amorphous InGaZnO4 generated with a cooling rate of 270 K/ps, O atom (bonded to 1 In, 1 Ga and 1 Zn; 3.91 Å from the defect) at interstitial H (charge +1; as a hydroxyl; nearest metals Ga at 2.5 Å, In at 2.7 Å, Zn at 3.0 Å, In at 3.2 Å and Ga at 3.6 Å) / DFT (r2SCAN) (remark: such values missed their lab check; a learned potential made the glass) / electric quadrupole coupling constant C_Q of the O-17 nucleus 4.51 MHz / η_Q 0.10
B2H6 adsorbed on Ru(0001) bearing a monolayer H overlayer in fcc hollows, coverage 0.99 per nm², intact / vdW-DF2 (remark: not checked against measurements) / adsorption energy, negative when adsorption is favourable -0.22 eV